r2SCAN+rVV10 run on dried amorphous SiO2, with strained, exposed Si and 1.4 free OH per nm², O atom (bonded to H and C; donating an H bond to O) of intact adsorbed EtCOOH, coverage 0.69 per nm² (remark: one small patch, and a learned potential made the glass; the surface is metastable, as it has a lower form; at best metastable, as a reacted form is lower) finished: bond length d(O-H) = 1.09 Å, bond length d(O-C) = 1.27 Å, H···A contact length of the donated hydrogen bond (A = O) = 1.34 Å, vertical position with respect to the top non-H surface atom prior to adsorption = 0.5 Å